We ran hybrid DFT (HSE06) on hexagonal NiWSb2 (space group No. 194) and found that its frequency of the lowest Γ-point optical mode (negative values denote imaginary frequencies) is 73.43 cm^-1.
We ran MACE-MPA-0 (machine-learned potential) on orthorhombic Cu2NiSiSe4 (space group No. 31) and found that its frequency of the lowest Γ-point optical mode (negative values denote imaginary frequencies) is 44.30 cm^-1.
We ran PET-OMat-S (machine-learned potential) on orthorhombic Co6PdRu (space group No. 25) and found that its frequency of the lowest Γ-point optical mode (negative values denote imaginary frequencies) is 101.2 cm^-1.
When orthorhombic V7W5 (space group No. 65) is calculated with PET-OMat-S (machine-learned potential), the frequency of the lowest Γ-point optical mode (negative values denote imaginary frequencies) is 69.28 cm^-1.
When monoclinic Zr5NbC5 (space group No. 12) is calculated with DFT-PBEsol, the frequency of the lowest Γ-point optical mode (negative values denote imaginary frequencies) is 167.3 cm^-1.
When WCoNi6 (space group Fmmm) is calculated with EAM (force field), the frequency of the lowest Γ-point optical mode (negative values denote imaginary frequencies) is 73.17 cm^-1.
When tetragonal Fe2CuCo2NiGa2 (space group No. 115) is calculated with SevenNet-l3i5 (machine-learned potential), the frequency of the lowest Γ-point optical mode (negative values denote imaginary frequencies) is 124.4 cm^-1.
When Mg2NiAg (space group Fm-3m) is calculated with DFT-PBEsol, the frequency of the lowest Γ-point optical mode (negative values denote imaginary frequencies) is 105.0 cm^-1.